First-principles data

Hf<sub>3</sub>O<sub>8</sub>Ti [I-42m, no. 121], -2.4% axial strain in the [110] direction / PET-MAD-S 1.6 (machine-learned potential) / energy relative to the unstrained structure: 1.258 meV per atom / uniaxial stress (+ tensile, − compressive): -1.659 GPa